Simulation summary

We ran hybrid DFT (HSE06) on Mg5Pt3 (Cmmm) (remark: doubtful: it includes the strain energy of another functional's geometry) and found that its formation energy is -0.77 eV per atom.
When Sr3Ag2Zn2Sb4 (P-3m1) is calculated with DFT (r2SCAN), the formation energy is -0.74 eV per atom.
We ran SCAN+rVV10 on BaMgPF (P4/nmm) and found that its formation energy is -2.33 eV per atom.
We ran rev-vdW-DF2 on Mo3S5Te (P3m1) and found that its formation energy is -0.65 eV per atom.
When Zn2GaMg (Pmma) is calculated with DFT (r2SCAN), the formation energy is -0.04 eV per atom.
When rhombohedral CNTiW (R3m) is calculated with SevenNet-0 (machine-learned potential) (remark: doubtful: it relaxed to a cell whose proportions differ from the given one's by over 8%), the formation energy is -0.73 eV per atom.
When Cr2Au3Cu (P4/mmm) is calculated with DFT (r2SCAN) (remark: not the ground state), the formation energy is -0.01 eV per atom.
When Co3Au3In2 (Pm) is calculated with MACE-MPA-0 (machine-learned potential), the formation energy is 0.15 eV per atom.
We ran DFT (PBEsol) on monoclinic Bi2LiNaSe4 (P2/m) and found that its formation energy is -0.72 eV per atom.
When tetragonal CoPd5Si3 (I-4m2) is calculated with DFT (PBEsol), the formation energy is -0.61 eV per atom.
We ran rev-vdW-DF2 on monoclinic Hf2Se4Te2Ti (Cm) and found that its formation energy is -1.10 eV per atom.
We ran DFT (PBEsol) on orthorhombic AsCMo2 (Pmm2) and found that its formation energy is -0.02 eV per atom.
We ran PET-OMat-S (machine-learned potential) on tetragonal GeLiZr (I4/mmm) and found that its formation energy is -0.59 eV per atom.
We ran DFT (PBEsol) on cubic Au2Nb (Fd-3m) and found that its formation energy is 0.29 eV per atom.
When AlCu5 (P2/m) is calculated with hybrid DFT (HSE06) (remark: doubtful: it includes the strain energy of another functional's geometry), the formation energy is -0.09 eV per atom.
When monoclinic Mo3Ti4 (C2/m) is calculated with hybrid DFT (HSE06) (remark: doubtful: it includes the strain energy of another functional's geometry), the formation energy is -0.07 eV per atom.
When rhombohedral InO6ScY2 (R-3) is calculated with DFT-LDA (remark: doubtful: it includes the strain energy of another functional's geometry), the formation energy is -3.34 eV per atom.
When monoclinic C2H12Al2N2 (P21/c) is calculated with PET-MAD-S 1.6+D3(BJ) (machine-learned potential), the formation energy is -0.14 eV per atom.
We ran hybrid DFT (HSE06) on tetragonal AgGa3Y2Zn4 (P-4m2) and found that its formation energy is -0.44 eV per atom.
When tetragonal CdPb2S4Sn (I4/mmm) is calculated with DFT (r2SCAN), the formation energy is -0.59 eV per atom.
When rhombohedral PbTh (R-3m) is calculated with PET-OMat-S (machine-learned potential), the formation energy is -0.16 eV per atom.
We ran SevenNet-0 (machine-learned potential) on trigonal As2SbTe3 (P-3m1) (remark: doubtful: it includes the strain energy of another functional's geometry) and found that its formation energy is -0.02 eV per atom.
When tetragonal Br2O6Sb4Sr (I4/mmm) is calculated with PBEsol+D3(BJ) (remark: doubtful: it includes the strain energy of another functional's geometry), the formation energy is -1.61 eV per atom.
We ran DFT (PBEsol) on trigonal F6PdTl2 (P-3m1) and found that its formation energy is -1.59 eV per atom.
We ran DFT-LDA on trigonal Bi2CN2O2 (P-3m1) and found that its formation energy is -0.68 eV per atom.
When Ti2MnNi2CoAl2 (P-4m2) is calculated with RPA@r2SCAN (remark: doubtful: it includes the strain energy of another functional's geometry), the formation energy is -0.47 eV per atom.
When monoclinic In4SSe5 (C2/m) is calculated with DFT (PBEsol), the formation energy is -0.45 eV per atom.
When Ni3C (hexagonal, R-3c) is measured, the formation enthalpy is 36 kJ/mol (298 K). When Ni3C (R-3c) is calculated with DFT (PBEsol), the formation energy is 0.02 eV per atom.
We ran revTPSS on CuAl2PS2 (I-4m2) (remark: doubtful: it includes the strain energy of another functional's geometry) and found that its formation energy is -0.68 eV per atom.
When rhombohedral Al2BaO6Zr (R32) is calculated with MACE-MPA-0 (machine-learned potential), the formation energy is -2.98 eV per atom.
When trigonal LaP2Pt2Sr (P-3m1) is calculated with rev-vdW-DF2 (remark: doubtful: it includes the strain energy of another functional's geometry), the formation energy is -1.28 eV per atom.
When triclinic GaGeIn2Zn2 (P-1) (P-1 order with 67% unlike pairs) is calculated with PET-OMAD-S (machine-learned potential), the formation energy is 0.06 eV per atom.